r2SCAN run on silver arsenide (P6_3/mmc) finished: average DOS within approximately ±0.2 eV of the Fermi level = 0.304 states/eV per atom
PBE run on C1 Nb2 O1 (P-6m2) finished: average DOS within approximately ±0.2 eV of the Fermi level = 0.124 states/eV per atom, shear modulus (VRH average) = 162.6 GPa, Young's modulus E in the Hill approximation = 405.4 GPa, elastic tensor component C11 = 470.3 GPa, elastic tensor component C12 = 190.5 GPa, elastic tensor component C13 = 123.9 GPa
PBE run on ScGe (Cmcm), (001) surface, 16.8 Å film finished: average DOS within approximately ±0.2 eV of the Fermi level = 0.532 states/eV per atom
PBEsol run on Br1 Co2 P1 (P-6m2) (remark: doubtful) finished: average DOS within approximately ±0.2 eV of the Fermi level = 0.483 states/eV per atom
PBEsol run on Pd1 Pt1 Sn8 (C222), (100) face, thickness t = 12.9 Å finished: average DOS within approximately ±0.2 eV of the Fermi level = 0.528 states/eV per atom
PBEsol run on Co1 Rh1 (C2/m), (001) face, thickness t = 11.8 Å finished: average DOS within approximately ±0.2 eV of the Fermi level = 1.402 states/eV per atom, spin polarization near the Fermi level = -18.06 %, maximum local spin moment = 1.899 μB
PBEsol+D3 run on fluorite-type Al2Cu, (110) face, thickness t = 10.1 Å (remark: doubtful) finished: average DOS within approximately ±0.2 eV of the Fermi level = 0.323 states/eV per atom
PBE run on Au1 Cu3 Sn4 (P-3m1), (10-10) face, thickness t = 3.7 Å finished: average DOS within approximately ±0.2 eV of the Fermi level = 0.524 states/eV per atom
PBE run on Mo1 Se4 Ta1 (Cm), atomically thin sheet, thickness 1 layer finished: average DOS within approximately ±0.2 eV of the Fermi level = 0.598 states/eV per atom
rev-vdW-DF2 run on Nb1 S2 Te2 W1 (Cm), atomically thin sheet, N = 2 layers finished: average DOS within approximately ±0.2 eV of the Fermi level = 0.745 states/eV per atom
PBEsol run on Fe3Ni2, (0001) film, about 8 Å thick ({111} on the underlying cubic axes), with Mo for the outermost Fe (remark: doubtful) finished: average DOS within approximately ±0.2 eV of the Fermi level = 1.190 states/eV per atom, spin polarization near the Fermi level = -18.34 %, maximum local spin moment = 2.537 μB
r2SCAN+rVV10 run on Ni1 Ru1 (P4/mmm) finished: average DOS within approximately ±0.2 eV of the Fermi level = 1.192 states/eV per atom, average Fermi velocity = 4.239 10⁵ m/s
PBEsol run on Ba2Ag2CS (P-6m2), (11-20) surface, 4.3 Å film finished: average DOS within approximately ±0.2 eV of the Fermi level = 0.712 states/eV per atom
LDA run on Si4 Ti1 V1 (P2/c), (001) face, thickness t = 11.5 Å finished: average DOS within approximately ±0.2 eV of the Fermi level = 0.539 states/eV per atom
LDA run on GeSb2Te4 (R-3m) (remark: doubtful) finished: average DOS within approximately ±0.2 eV of the Fermi level = 0.324 states/eV per atom
LDA run on Co1 Ni1 Si2 (Pmm2), (110) face, thickness t = 4.3 Å finished: average DOS within approximately ±0.2 eV of the Fermi level = 0.789 states/eV per atom, maximum local spin moment = 0.000 μB
LDA run on marcasite FeTe2 (Pnnm), (010) surface, 15.6 Å film (remark: doubtful) finished: average DOS within approximately ±0.2 eV of the Fermi level = 0.758 states/eV per atom
PBEsol run on As2 Ca1 Pd2 (I4/mmm), (100) face, thickness t = 6.4 Å finished: average DOS within approximately ±0.2 eV of the Fermi level = 0.408 states/eV per atom
PBEsol run on alpha-titanium (P6_3/mmc), (0001) face, thickness t = 4.6 Å finished: average DOS within approximately ±0.2 eV of the Fermi level = 1.999 states/eV per atom
rev-vdW-DF2 run on δ-titanium mononitride, (110) face, thickness t = 7.4 Å finished: average DOS within approximately ±0.2 eV of the Fermi level = 0.535 states/eV per atom
r2SCAN run on Nb1 Ru2 Ti1 (P4/mmm), (110) face, thickness t = 8.6 Å (remark: doubtful) finished: average DOS within approximately ±0.2 eV of the Fermi level = 0.675 states/eV per atom
PW91 run on Mo1 Nb1 Si6 W1 (Fmm2) finished: average DOS within approximately ±0.2 eV of the Fermi level = 0.284 states/eV per atom
PBE+D3(BJ) run on Ag2 Al5 Cu3 (C2/m), (010) face, thickness t = 8.3 Å finished: average DOS within approximately ±0.2 eV of the Fermi level = 0.383 states/eV per atom
LDA run on titanium monosilicide (Cmmm), (100) face, thickness t = 3.7 Å (remark: doubtful) finished: average DOS within approximately ±0.2 eV of the Fermi level = 1.146 states/eV per atom
PBE run on rock-salt scandium antimonide, (001) face, thickness t = 11.8 Å finished: average DOS within approximately ±0.2 eV of the Fermi level = 0.177 states/eV per atom
PBE run on L10 AuCu (P4/mmm), (110) face, thickness t = 8.0 Å finished: average DOS within approximately ±0.2 eV of the Fermi level = 0.292 states/eV per atom
revPBE run on iron palladium (R-3m) finished: average DOS within approximately ±0.2 eV of the Fermi level = 0.923 states/eV per atom, average Fermi velocity = 3.666 10⁵ m/s, spin polarization near the Fermi level = -70.17 %, maximum local spin moment = 2.961 μB [experimental value: FePd (CuAu type, P4/mmm): ordered moment = 2.9 μB (for Fe, ordered state)]
PBE run on AlIn (P4/mmm), (101) surface, 7.7 Å film finished: average DOS within approximately ±0.2 eV of the Fermi level = 0.422 states/eV per atom
RPBE run on ordered NbAs0.5P0.5 (Imm2), (010) face, thickness t = 6.8 Å finished: average DOS within approximately ±0.2 eV of the Fermi level = 0.586 states/eV per atom
r2SCAN+D3(BJ)+SOC run on Ge2 Ru2 Th1 (I4/mmm) finished: average DOS within approximately ±0.2 eV of the Fermi level = 0.446 states/eV per atom
PBE+D3(BJ)-ATM run on 1T-platinum ditelluride, (10-10) face, thickness t = 10.5 Å finished: average DOS within approximately ±0.2 eV of the Fermi level = 0.304 states/eV per atom
PW91 run on ordered Zr0.5Ti0.5N (P-6m2), (11-20) face, thickness t = 7.6 Å finished: average DOS within approximately ±0.2 eV of the Fermi level = 0.537 states/eV per atom